Ba₃InSb₂O₉ (P3̄m1) by MACE-MPA-0 (machine-learned potential) → Voigt–Reuss–Hill shear modulus 79.68 GPa, Hill-averaged Young's modulus 193.9 GPa, second-order elastic constant C11 219.9 GPa, second-order elastic constant C12 60.56 GPa, second-order elastic constant C13 60.58 GPa, second-order elastic constant C33 223.3 GPa
Pd2Ni (C2/m) by MEAM (force field) → Voigt–Reuss–Hill shear modulus 58.52 GPa, Hill-averaged Young's modulus 159.0 GPa, Poisson's ratio (Hill) 0.358, longitudinal sound velocity vl (polycrystalline) 4.911 km s⁻¹, aggregate shear-wave velocity VS 2.308 km s⁻¹, θD^el 323.4 K